Calculated properties

CrB-type scandium monosilicide | phonons alone in r2SCAN, at 300 K | mean free path of electrons at 300 K in r2SCAN, with any correction for spin-orbit coupling 9.3 nm | phonon-limited resistivity at 300 K 17.71 μΩ cm; vs measured: resistivity 30 μΩ cm (293 K)
RbIn (R-3m) | phonons alone in r2SCAN, at 300 K | mean free path of electrons at 300 K in r2SCAN, with any correction for spin-orbit coupling 5.8 nm | phonon-limited resistivity at 300 K in r2SCAN, with any correction for spin-orbit coupling 76.01 μΩ cm
monoclinic Ti8CN2 (No. 12) | phonons alone in r2SCAN, at 300 K | mean free path of electrons at 300 K in r2SCAN, with any correction for spin-orbit coupling 4.8 nm | phonon-limited resistivity at 300 K 88.35 μΩ cm
NaCl-type protactinium nitride | the Boltzmann equation for a metal (on r2SCAN's electron-phonon coupling, with PBEsol's spin-orbit correction) | mean free path of electrons at 300 K in r2SCAN, with any correction for spin-orbit coupling 22.9 nm | phonon-limited resistivity at 300 K 6.30 μΩ cm | resistivity at 300 K of a square wire 8 nm wide in r2SCAN, with any correction for spin-orbit coupling 18.0 μΩ cm | Drude lifetime of the electrons at 300 K in r2SCAN, with any correction for spin-orbit coupling 43.6 fs | ratio of the highest to the lowest resistivity by direction in r2SCAN, with any correction for spin-orbit coupling 1.00 | phonon-limited resistivity at 300 K along the best direction in r2SCAN, with any correction for spin-orbit coupling 6.30 μΩ cm
tetragonal SrCu2Si2 (No. 139) | phonons alone in r2SCAN, at 300 K | mean free path of electrons at 300 K in r2SCAN, with any correction for spin-orbit coupling 12.7 nm | phonon-limited resistivity at 300 K 10.07 μΩ cm
monoclinic Zr2CO (No. 15) | phonons alone in r2SCAN, at 300 K | mean free path of electrons at 300 K in r2SCAN, with any correction for spin-orbit coupling 6.0 nm | phonon-limited resistivity at 300 K 24.34 μΩ cm
orthorhombic CaIrSn2 (No. 63) | the Boltzmann equation for a metal (on r2SCAN's electron-phonon coupling, with PBEsol's spin-orbit correction) | mean free path of electrons at 300 K in r2SCAN, with any correction for spin-orbit coupling 8.4 nm | phonon-limited resistivity at 300 K in r2SCAN, with any correction for spin-orbit coupling 27.29 μΩ cm | resistivity at 300 K of a square wire 8 nm wide in r2SCAN, with any correction for spin-orbit coupling 32.7 μΩ cm | Drude lifetime of the electrons at 300 K 12.9 fs | ratio of the highest to the lowest resistivity by direction in r2SCAN, with any correction for spin-orbit coupling 2.28 | phonon-limited resistivity at 300 K along the best direction in r2SCAN, with any correction for spin-orbit coupling 18.60 μΩ cm
ScGa2S4 (R-3m) | phonons alone in r2SCAN, at 300 K | mean free path of electrons at 300 K in r2SCAN, with any correction for spin-orbit coupling 2.7 nm | phonon-limited resistivity at 300 K in r2SCAN, with any correction for spin-orbit coupling 120.44 μΩ cm
MgIn5O8 (F-43m) | phonons alone in r2SCAN, at 300 K | mean free path of electrons at 300 K in r2SCAN, with any correction for spin-orbit coupling 11.0 nm | phonon-limited resistivity at 300 K 42.37 μΩ cm
orthorhombic Zr3GaO (No. 63) | phonons alone in r2SCAN, at 300 K | mean free path of electrons at 300 K in r2SCAN, with any correction for spin-orbit coupling 4.6 nm | phonon-limited resistivity at 300 K in r2SCAN, with any correction for spin-orbit coupling 41.86 μΩ cm
cubic Nb9Mo7 (No. 221) | phonons alone in r2SCAN, at 300 K | mean free path of electrons at 300 K in r2SCAN, with any correction for spin-orbit coupling 12.6 nm | phonon-limited resistivity at 300 K in r2SCAN, with any correction for spin-orbit coupling 5.66 μΩ cm
hexagonal ZrReSi (No. 189) | the Boltzmann equation for a metal (on r2SCAN's electron-phonon coupling, with PBEsol's spin-orbit correction) | mean free path of electrons at 300 K in r2SCAN, with any correction for spin-orbit coupling 6.3 nm | phonon-limited resistivity at 300 K in r2SCAN, with any correction for spin-orbit coupling 60.20 μΩ cm | resistivity at 300 K of a square wire 8 nm wide in r2SCAN, with any correction for spin-orbit coupling 40.6 μΩ cm | Drude lifetime of the electrons at 300 K 17.33 fs | ratio of the highest to the lowest resistivity by direction in r2SCAN, with any correction for spin-orbit coupling 3.93 | phonon-limited resistivity at 300 K along the best direction in r2SCAN, with any correction for spin-orbit coupling 30.29 μΩ cm
C15 CaPt2 (No. 227) | the Boltzmann equation for a metal (on r2SCAN's electron-phonon coupling, with PBEsol's spin-orbit correction) | mean free path of electrons at 300 K in r2SCAN, with any correction for spin-orbit coupling 5.0 nm | phonon-limited resistivity at 300 K in r2SCAN, with any correction for spin-orbit coupling 30.88 μΩ cm | resistivity at 300 K of a square wire 8 nm wide in r2SCAN, with any correction for spin-orbit coupling 49.9 μΩ cm | Drude lifetime of the electrons at 300 K in r2SCAN, with any correction for spin-orbit coupling 8.7 fs | ratio of the highest to the lowest resistivity by direction 1.00 | phonon-limited resistivity at 300 K along the best direction 30.88 μΩ cm
α-tantalum hemicarbide (No. 164) | the Boltzmann equation for a metal (on r2SCAN's electron-phonon coupling, with PBEsol's spin-orbit correction) | mean free path of electrons at 300 K in r2SCAN, with any correction for spin-orbit coupling 14.0 nm | phonon-limited resistivity at 300 K in r2SCAN, with any correction for spin-orbit coupling 26.74 μΩ cm | resistivity at 300 K of a square wire 8 nm wide in r2SCAN, with any correction for spin-orbit coupling 55.1 μΩ cm | Drude lifetime of the electrons at 300 K in r2SCAN, with any correction for spin-orbit coupling 24.6 fs | ratio of the highest to the lowest resistivity by direction 1.38 | phonon-limited resistivity at 300 K along the best direction 21.85 μΩ cm
monoclinic Y6N5F (No. 12) | phonons alone in r2SCAN, at 300 K | mean free path of electrons at 300 K in r2SCAN, with any correction for spin-orbit coupling 10.5 nm | phonon-limited resistivity at 300 K 18.44 μΩ cm
orthorhombic ZrMoAl (No. 38) | phonons alone in r2SCAN, at 300 K | mean free path of electrons at 300 K in r2SCAN, with any correction for spin-orbit coupling 2.2 nm | phonon-limited resistivity at 300 K 113.00 μΩ cm
NaIn (Fd-3m) | phonons alone in r2SCAN, at 300 K | mean free path of electrons at 300 K in r2SCAN, with any correction for spin-orbit coupling 19.7 nm | phonon-limited resistivity at 300 K in r2SCAN, with any correction for spin-orbit coupling 27.50 μΩ cm
ε-titanium monoxide | phonons alone in r2SCAN, at 300 K | mean free path of electrons at 300 K in r2SCAN, with any correction for spin-orbit coupling 24.2 nm | phonon-limited resistivity at 300 K in r2SCAN, with any correction for spin-orbit coupling 24.90 μΩ cm
tetragonal RuSn2 (No. 140) | the Boltzmann equation for a metal (on r2SCAN's electron-phonon coupling, with PBEsol's spin-orbit correction) | mean free path of electrons at 300 K in r2SCAN, with any correction for spin-orbit coupling 5.6 nm | phonon-limited resistivity at 300 K 21.68 μΩ cm | resistivity at 300 K of a square wire 8 nm wide in r2SCAN, with any correction for spin-orbit coupling 32.7 μΩ cm | Drude lifetime of the electrons at 300 K in r2SCAN, with any correction for spin-orbit coupling 7.8 fs | ratio of the highest to the lowest resistivity by direction in r2SCAN, with any correction for spin-orbit coupling 1.87 | phonon-limited resistivity at 300 K along the best direction in r2SCAN, with any correction for spin-orbit coupling 18.31 μΩ cm
ErNi4P2 (P42/mnm) | phonons alone in r2SCAN, at 300 K | mean free path of electrons at 300 K in r2SCAN, with any correction for spin-orbit coupling 3.8 nm | phonon-limited resistivity at 300 K in r2SCAN, with any correction for spin-orbit coupling 47.72 μΩ cm
YAl2 (Fd-3m) | phonons alone in r2SCAN, at 300 K | mean free path of electrons at 300 K in r2SCAN, with any correction for spin-orbit coupling 7.5 nm | phonon-limited resistivity at 300 K in r2SCAN, with any correction for spin-orbit coupling 28.42 μΩ cm
tetragonal Nb2Cu (No. 129) | phonons alone in r2SCAN, at 300 K | mean free path of electrons at 300 K in r2SCAN, with any correction for spin-orbit coupling 5.1 nm | phonon-limited resistivity at 300 K in r2SCAN, with any correction for spin-orbit coupling 25.60 μΩ cm
L12 VIr3 | the Boltzmann equation for a metal (on r2SCAN's electron-phonon coupling, with PBEsol's spin-orbit correction) | mean free path of electrons at 300 K in r2SCAN, with any correction for spin-orbit coupling 9.7 nm | phonon-limited resistivity at 300 K in r2SCAN, with any correction for spin-orbit coupling 12.78 μΩ cm | resistivity at 300 K of a square wire 8 nm wide in r2SCAN, with any correction for spin-orbit coupling 27.1 μΩ cm | Drude lifetime of the electrons at 300 K in r2SCAN, with any correction for spin-orbit coupling 13.7 fs | ratio of the highest to the lowest resistivity by direction in r2SCAN, with any correction for spin-orbit coupling 1.00 | phonon-limited resistivity at 300 K along the best direction in r2SCAN, with any correction for spin-orbit coupling 12.78 μΩ cm
HfZr2C3 (P-3m1) | the Boltzmann equation for a metal (on r2SCAN's electron-phonon coupling, with PBEsol's spin-orbit correction) | mean free path of electrons at 300 K in r2SCAN, with any correction for spin-orbit coupling 24.4 nm | phonon-limited resistivity at 300 K in r2SCAN, with any correction for spin-orbit coupling 16.18 μΩ cm | resistivity at 300 K of a square wire 8 nm wide in r2SCAN, with any correction for spin-orbit coupling 60.3 μΩ cm | Drude lifetime of the electrons at 300 K in r2SCAN, with any correction for spin-orbit coupling 28.9 fs | ratio of the highest to the lowest resistivity by direction 1.00 | phonon-limited resistivity at 300 K along the best direction 16.16 μΩ cm
D022 NbNi3 | phonons alone in r2SCAN, at 300 K | mean free path of electrons at 300 K in r2SCAN, with any correction for spin-orbit coupling 12.9 nm | phonon-limited resistivity at 300 K 11.03 μΩ cm
monoclinic Ti6ON5 (No. 12) | phonons alone in r2SCAN, at 300 K | mean free path of electrons at 300 K in r2SCAN, with any correction for spin-orbit coupling 2.7 nm | phonon-limited resistivity at 300 K 37.18 μΩ cm
cubic Ca6Mg2O (No. 225) | phonons alone in r2SCAN, at 300 K | mean free path of electrons at 300 K in r2SCAN, with any correction for spin-orbit coupling 6.0 nm | phonon-limited resistivity at 300 K in r2SCAN, with any correction for spin-orbit coupling 34.81 μΩ cm
Ti4MoN4 (I4/m) | phonons alone in r2SCAN, at 300 K | mean free path of electrons at 300 K in r2SCAN, with any correction for spin-orbit coupling 5.9 nm | phonon-limited resistivity at 300 K in r2SCAN, with any correction for spin-orbit coupling 31.77 μΩ cm
NdPd3Se4 (Pm-3n) | phonons alone in r2SCAN, at 300 K | mean free path of electrons at 300 K in r2SCAN, with any correction for spin-orbit coupling 5.5 nm | phonon-limited resistivity at 300 K in r2SCAN, with any correction for spin-orbit coupling 86.99 μΩ cm
trigonal Zr6N (No. 162) | phonons alone in r2SCAN, at 300 K | mean free path of electrons at 300 K in r2SCAN, with any correction for spin-orbit coupling 3.5 nm | phonon-limited resistivity at 300 K 89.82 μΩ cm
rhombohedral Sc2N (No. 166) | phonons alone in r2SCAN, at 300 K | mean free path of electrons at 300 K in r2SCAN, with any correction for spin-orbit coupling 4.5 nm | phonon-limited resistivity at 300 K 32.04 μΩ cm
monoclinic Ti6N5 (No. 12) | phonons alone in r2SCAN, at 300 K | mean free path of electrons at 300 K in r2SCAN, with any correction for spin-orbit coupling 4.4 nm | phonon-limited resistivity at 300 K 38.01 μΩ cm